Computed values

Crystal; Symmetry; Theory; Result; measured
WBe2; I4/mmm; DFT-r2SCAN; "crystal density 10.37 g/cm3; energy above the convex hull of competing phases 445 meV per atom; cohesive energy per atom 5.07 eV per atom; DOS at E_F 0.34 per eV per atom"; WBe2 (P63/mmc): density 10.744 g/cm³ (X-ray density)
AsCoTe; Pbca; r2SCAN+rVV10; "crystal density 8.06 g/cm3; energy above the convex hull of competing phases -6 meV per atom; cohesive energy per atom 3.77 eV per atom"; -
Fe8Co7Pd intermetallic; Pm-3m; DFT-r2SCAN; "crystal density 8.52 g/cm3; energy above the convex hull of competing phases 44 meV per atom; cohesive energy per atom 4.82 eV per atom; DOS at E_F 0.53 per eV per atom"; -
Zr3ON3; I-43m; DFT-r2SCAN; "crystal density 5.72 g/cm3; energy above the convex hull of competing phases 106 meV per atom; cohesive energy per atom 7.07 eV per atom; DOS at E_F 0.17 per eV per atom"; -
Li2VO2; P-3m1; DFT-r2SCAN; "crystal density 3.73 g/cm3; energy above the convex hull of competing phases 100 meV per atom; cohesive energy per atom 4.77 eV per atom"; -
sodium tetrachlorobismuthate; P2/c; r2SCAN+rVV10; "crystal density 3.75 g/cm3; energy above the convex hull of competing phases 6 meV per atom; cohesive energy per atom 3.00 eV per atom"; -
IrMgS3Sb; P21; r2SCAN+rVV10; "crystal density 6.37 g/cm3; energy above the convex hull of competing phases 222 meV per atom; cohesive energy per atom 4.26 eV per atom"; -
Cl16Ga7Hf16N16; P-3; r2SCAN+rVV10; "crystal density 6.80 g/cm3; cohesive energy per atom 5.95 eV per atom; DOS at E_F 0.107 per eV per atom"; -